Computed values

r²SCAN run on CaGaB3O7 (space group Cmme, no. 67) finished: shear elastic modulus = 117 GPa, elastic modulus (E) = 291 GPa, Poisson ratio (ν) = 0.25, density = 4.02 g/cm^3, bulk modulus = 191 GPa, AU = 0.34
r²SCAN run on Pd6Ag5Au intermetallic (space group C2/m, no. 12) finished: imaginary part of the interband dielectric function at 0.5 eV = 27, imaginary part of the interband dielectric function at 0.75 eV = 26, imaginary part of the interband dielectric function at 1 eV = 25, imaginary part of the interband dielectric function at 1.25 eV = 22, imaginary part of the interband dielectric function at 1.5 eV = 19, imaginary part of the interband dielectric function at 2 eV = 15